Simulation summary

At the r2SCAN+D3 level, Ti$_{2}$RhH$_{2}$ (space group I4/mmm) shows a net moment of 0.12 μB per atom.